Computed values

compound & case & method & remark & distance from the Bi atom to its nearest neighbour, Se (charge +2) [Å] & displacement of the Bi atom from the lattice site (charge +2) [Å] & distance from the Bi atom to its nearest neighbour, Se (charge 0) [Å] & displacement of the Bi atom from the lattice site (charge 0) [Å] & distance from the Bi atom to its nearest neighbour, Se (charge -2) [Å] & displacement of the Bi atom from the lattice site (charge -2) [Å] \\
\hline
monoclinic As2Se3 & bismuth incorporated on the arsenic sublattice, 4e position, CN = 3 (Se), average neighbour distance 2.43 Å & DD-RSH-CAM & this charge state isn't settled & 2.69 & 0.60 & 2.65 & 0.24 & 2.69 & 0.29 \\